Computed values

formula, case, method, remark, result
"BH₃* on Ru(0001) bearing 3.1 pre-adsorbed N,N′-dimethylacetamidinate (Me-amd) ligands per nm²", "1.59 nm² cell, Me-amd: N,N'-dimethylacetamidinate", rev-vdW-DF2, -, net atoms-in-molecules (AIM) charge of the adsorbate -0.36 e; adsorption-induced work function shift Δφ 0.03 eV; highest harmonic vibrational frequency of the adsorbate 2363 1/cm
"W(NtBu)2(NMe2)2 adsorbed on Si(111), with one Cl on each top Si atom", "molecular adsorption, coverage 0.65 nm⁻²", r2SCAN+rVV10, "the gap nearly closes, so it's sensitive to the cell and method", net QTAIM charge of the adsorbate 0.03 e; adsorption-induced vacuum level shift -0.06 eV
atomic Co adsorbed on Al/Co-terminated CoAl(110) precovered with 4.4 AlCl per nm², surface cell area 0.91 nm², rev-vdW-DF2, -, net atoms-in-molecules (AIM) charge of the adsorbate -1.50 e; adsorption-induced work function shift Δφ -0.36 eV; highest harmonic vibrational frequency of the adsorbate 237 1/cm
H2 adsorbed on Mo(321) precovered with 9.0 CO per nm², 1.11 nm² cell, rev-vdW-DF2, the layer has a lower arrangement that the search missed; the search may have missed a lower arrangement of the layer, net atoms-in-molecules (AIM) charge of the adsorbate 0.00 e; adsorption-induced work function shift Δφ -0.07 eV; highest harmonic vibrational frequency of the adsorbate 3400 1/cm
chd adsorbed on Ir(111) precovered with 1.9 (Cp) per nm², "1.61 nm² cell, chd: 1,3-cyclohexadiene", rev-vdW-DF2, the layer has a lower arrangement that the search missed, net atoms-in-molecules (AIM) charge of the adsorbate -0.24 e; adsorption-induced work function shift Δφ -0.25 eV; highest harmonic vibrational frequency of the adsorbate 3021 1/cm
"Pt(MeCp)Me3 adsorbed on θ-TaN(0001), with a full layer of NH in the places of the next N", "molecular adsorption, coverage 1.12 nm⁻²", r2SCAN+rVV10, an idealized termination, net QTAIM charge of the adsorbate -0.01 e; ΔWF on adsorption 0.08 eV
Rh(acac)(CO)2 adsorbed on Rh(111) precovered with 5.1 C2H5 per nm², "1.57 nm² cell, acac: acetylacetonate", rev-vdW-DF2, -, net atoms-in-molecules (AIM) charge of the adsorbate -0.47 e; adsorption-induced work function shift Δφ -0.35 eV; highest harmonic vibrational frequency of the adsorbate 3110 1/cm
SF6 adsorbed on amorphous HfO2 with 6.7 F per nm², "coverage 0.84 per nm², intact", r2SCAN+rVV10, "one small patch, and a learned potential made the glass; the surface is metastable, as it has a lower form", net QTAIM charge of the adsorbate -0.03 e; adsorption-induced vacuum level shift -0.31 eV
iPr-amd adsorbed on Al/Cu-terminated η2-CuAl(001) (axes b < c < a), "iPr-amd: N,N'-diisopropylacetamidinate", rev-vdW-DF2, -, net atoms-in-molecules (AIM) charge of the adsorbate -1.00 e; work function shift on adsorption at 1 adsorbate per 1.48 nm² -0.79 eV; highest harmonic vibrational frequency of the adsorbate 3139 1/cm
N₂ on an otherwise clean Ni(111) surface, "molecular adsorption, coverage 1.20 nm⁻²", r2SCAN+rVV10, -, "net QTAIM charge of the adsorbate -0.20 e; ΔWF on adsorption -0.05 eV; adsorbate magnetic moment, Hirshfeld spin analysis, magnitude 0.03 μB"
HI adsorbed on Al-terminated Al3Ti(110) precovered with 6.4 I per nm², 1.4 nm² cell, rev-vdW-DF2, the layer has a lower arrangement that the search missed, net atoms-in-molecules (AIM) charge of the adsorbate -0.04 e; adsorption-induced work function shift Δφ 0.12 eV; highest harmonic vibrational frequency of the adsorbate 1971 1/cm
H₂/Al-terminated RuAl(100) with an Cl precoverage of 5.6 nm⁻², surface cell area 1.07 nm², rev-vdW-DF2, the search may have missed a lower arrangement of the layer, net atoms-in-molecules (AIM) charge of the adsorbate -0.04 e; adsorption-induced work function shift Δφ 0.03 eV; highest harmonic vibrational frequency of the adsorbate 3927 1/cm